Simulation summary

When a substitutional manganese impurity at the aluminum site in CaF2-type PtAl$_2$ (1/16 substitution) is calculated with DFT-LDA (remark: doubtful: it includes the strain energy of another functional's geometry), the ΔE$_{sub}$ is 2.12 eV.

We ran DFT (PBEsol) on a substitutional nickel impurity at the copper site (site 2 of 4) in SrCa$_3$Cu$_4$ (P3m1, #156) (1/16 substitution) and found that its ΔE$_{sub}$ is -0.04 eV.

When a substitutional iodine impurity at the sulfur site in braggite PdPt$_3$S$_4$ (1/16 substitution) is calculated with HSE06 hybrid DFT (remark: doubtful: it includes the strain energy of another functional's geometry), the ΔE$_{sub}$ is 2.45 eV.

We ran r2SCAN meta-GGA on a substitutional sulfur impurity at the nitrogen site (site 2 of 6) in In$_2$AlN$_3$ (P3m1, #156) (1/18 substitution) (remark: doubtful) and found that its ΔE$_{sub}$ is 0.72 eV.